Zn0.67Mg0.33O, layered hexagonal, buckling suppressed by constraint, Sr dopant on 16.7% of cation sites (relaxed lattice parameters and positions (zero stress), one Zn24Mg16Sr8O48 SQS, no configurational averaging) was studied in r²SCAN (remark: not checked against measurements), where its energy relative to the wurtzite phase equals 72.3 meV per formula unit.
Within HSE06 on r2SCAN+rVV10 geometries, rocksalt-structured GaN with 4.17% of its cation sites taken by Li and 8.33% by Ti (relaxed lattice parameters and positions (zero stress), one Ga42Ti4Li2N48 SQS, no configurational averaging) (remark: the same calculation in r2SCAN+rVV10 missed its lab check) is found to have an energy relative to the wurtzite phase of 757.0 meV per formula unit.
Within r²SCAN, layered hexagonal (held flat) GaN with Be on 16.7% of the cation sites and Ti on 16.7% of the cation sites (stress-free, one quasi-random Ga32Be8Ti8N48 cell) (remark: not checked against measurements) is found to have an energy relative to the wurtzite phase of 315.4 meV per formula unit.
Within r2SCAN+rVV10, layered hexagonal AlN co-doped with 4.17 cat% Li and 4.17 cat% P, held flat (relaxed lattice parameters and positions (zero stress), one Al44Li2P2N48 SQS, no configurational averaging) (remark: not checked against measurements) is found to have an energy relative to the wurtzite phase of 220.9 meV per formula unit.
Within GGA-PBEsol, rocksalt-structured ZnO with 4.17% of its cation sites taken by Na and 4.17% by Ga (relaxed lattice parameters and positions (zero stress), one Zn44Na2Ga2O48 SQS, no configurational averaging) (remark: the same calculation in r2SCAN+rVV10 missed its lab check) is found to have an energy relative to the wurtzite phase of 191.5 meV per formula unit.
Within DFT-LDA, Co-doped zinc-blende ZnO (16.7% of cations replaced) (relaxed lattice parameters and positions (zero stress), one Zn40Co8O48 SQS, no configurational averaging) (remark: not checked against measurements; a structure has almost no gap, so the k-mesh may be too coarse; an electronic state is unsure) is found to have an energy relative to the wurtzite phase of -3.2 meV per formula unit.
sphalerite-structure AlN:(Be,Hf) with 25 at.% Be and 25 at.% Hf relative to all cations (relaxed lattice parameters and positions (zero stress), one Al24Be12Hf12N48 SQS, no configurational averaging) was studied in r2SCAN+rVV10 (remark: not checked against measurements), where its energy relative to the wurtzite phase equals 121.7 meV per formula unit.
Within GGA-PBEsol, rocksalt-structured AlN with 8.33% of its cation sites taken by In and 8.33% by Gd (relaxed lattice parameters and positions (zero stress), one Al40In4Gd4N48 SQS, no configurational averaging) (remark: the same calculation in r2SCAN+rVV10 missed its lab check) is found to have an energy relative to the wurtzite phase of 344.8 meV per formula unit.
Within r2SCAN+rVV10, zinc blende AlN with Zn on 4.17% of the cation sites and O on 4.17% of the anion sites (stress-free, one quasi-random Al46Zn2N46O2 cell) (remark: not checked against measurements) is found to have an energy relative to the wurtzite phase of 43.7 meV per formula unit.
Within DFT-LDA, B3-type ZnO:Zr with cation-site occupancies of 4.17% Zr and 4.17% compensating vacancies (relaxed lattice parameters and positions (zero stress), one Zn44Zr2O48 SQS, no configurational averaging) (remark: not checked against measurements) is found to have an energy relative to the wurtzite phase of -2.9 meV per formula unit.
layered hexagonal GaN co-doped with 4.17 cat% Li and 4.17 cat% P, held flat (relaxed lattice parameters and positions (zero stress), one Ga44Li2P2N48 SQS, no configurational averaging) was studied in r2SCAN+rVV10 (remark: not checked against measurements), where its energy relative to the wurtzite phase equals 457.8 meV per formula unit.
rock salt AlN with B on 4.17% of the cation sites and La on 4.17% of the cation sites (stress-free, one quasi-random Al44B2La2N48 cell) was studied in r2SCAN+rVV10 (remark: this method missed its lab check), where its energy relative to the wurtzite phase equals 420.4 meV per formula unit.
Within HSE06 on r2SCAN+rVV10 geometries, vacancy-compensated Ge-doped ZnO in the layered hexagonal phase, kept flat, with 2.08% Ge and 2.08% vacancies per cation site (relaxed lattice parameters and positions (zero stress), one Zn46GeO48 SQS, no configurational averaging) (remark: not checked against measurements) is found to have an energy relative to the wurtzite phase of 115.6 meV per formula unit.
Within GGA-PBEsol, rock salt AlN with Li on 8.33% of the cation sites and V on 8.33% of the cation sites (stress-free, one quasi-random Al40Li4V4N48 cell) (remark: the same calculation in r2SCAN+rVV10 missed its lab check; a structure has almost no gap, so the k-mesh may be too coarse) is found to have an energy relative to the wurtzite phase of 25.2 meV per formula unit.
zinc blende ZnO with Na on 4.17% of the cation sites and compensating vacancies on 2.08% of the O sites (stress-free, one quasi-random Zn46Na2O47 cell) was studied in r2SCAN+rVV10 (remark: not checked against measurements), where its energy relative to the wurtzite phase equals 19.3 meV per formula unit.
Within r²SCAN, sphalerite-structure AlN:(In,La) with 12.5 at.% In and 12.5 at.% La relative to all cations (relaxed lattice parameters and positions (zero stress), one Al36In6La6N48 SQS, no configurational averaging) (remark: not checked against measurements) is found to have an energy relative to the wurtzite phase of 49.3 meV per formula unit.